First-principles data

LaPO4 (Pnma) by r2SCAN meta-GGA → ⟨V_Bader⟩(La) 18.2 Å3, ⟨V_Bader⟩(P) 2.8 Å3, ⟨V_Bader⟩(O) 16.3 Å3
Ba3ZnON2 (P4/mmm) by r2SCAN meta-GGA → K_0 64 GPa
Cu2NpSb2O4Se2 (C2/m) by r²SCAN shifted to the HSE06 gap → refractive index at 589 nm at 49° to the c axis 2.91, b-axis refractive index at 589 nm 3.31, index of refraction at 40° to the a-axis for a wavelength of 589 nm 3.64
MoPd14Cu (P4/mmm) by r2SCAN meta-GGA → Mo–Pd nearest-neighbor distance 2.69 Å, Pd–Cu nearest-neighbor distance 2.70 Å, shortest Pd–Pd distance 2.70 Å
La2Au4ZnGe3 (P-4m2) by r2SCAN meta-GGA → interband part of Im ε(ω) at a photon energy of 0.5 eV 86, interband part of Im ε(ω) at a photon energy of 0.75 eV 34, interband part of Im ε(ω) at a photon energy of 1 eV 23, interband part of Im ε(ω) at a photon energy of 1.25 eV 17, interband part of Im ε(ω) at a photon energy of 1.5 eV 16, interband part of Im ε(ω) at a photon energy of 2 eV 19
Sc3RhSi3 (C2/m) by r2SCAN meta-GGA → stiffness coefficient c11 224 GPa, stiffness coefficient c12 79.5 GPa, stiffness coefficient c13 55.3 GPa, stiffness coefficient c22 208 GPa, stiffness coefficient c23 83.9 GPa, stiffness coefficient c33 229 GPa
cubic Laves phase TiCo2 by r2SCAN meta-GGA → μ_0M_s 0.64 T, spin polarization at the Fermi level -18 %
potassium hexahydroxoplumbate(IV) (K2Pb(OH)6) (R-3) by r²SCAN shifted to the HSE06 gap → direct absorption onset at α = 1 μm⁻¹ 4.19 eV, computed absorption edge offset above E_g 0.39 eV, direct absorption onset at α = 10 μm⁻¹ 4.99 eV, α_direct at λ = 589 nm 0.00 per μm, maximum theoretical PV efficiency for a 0.5-micrometer-thick absorber (direct absorption only) 0.0 %
Cs3Ge2Br4Cl3 (Imm2) by HSE06 hybrid DFT → computed smallest direct band-gap energy E_g,dir 1.75 eV, computed energy gap including spin-orbit interaction 1.70 eV
La2Ag2Sn (P4/mbm) by r2SCAN meta-GGA → V_zz(La) -3.49 ×10²¹ V/m², asymmetry parameter of the electric field gradient at La 0.68, La quadrupolar coupling constant C_Q (absolute value) 17.4 MHz, position of the highest-frequency peak in the lanthanum NQR spectrum 3.54 MHz, V_zz(Ag) 7.25 ×10²¹ V/m², asymmetry parameter of the electric field gradient at Ag 0.10
C16H10N2O3 (P-1) by r²SCAN+rVV10 → valence-band separation E_v1 − E_v2 0.17 eV
SrNi6Cu6 (Immm) by r2SCAN meta-GGA → real part of the relative permittivity at 633 nm -5.2, optical dielectric constant (imaginary part, 633 nm) 17
SrAg2F6 (P2_1/m) by HSE06 hybrid DFT → computed VBM–CBM gap 2.88 eV
AgSnSb (F-43m) by r²SCAN+rVV10 → N(E_F) including spin-orbit coupling 0.24 per eV per atom
TaFeP2 (Pnma) by r2SCAN meta-GGA → Fe–P nearest-neighbor distance 2.28 Å, Ta–P nearest-neighbor distance 2.51 Å
Y6CoTe2 (Amm2) by r²SCAN+rVV10 → V/N 26.6 Å3/atom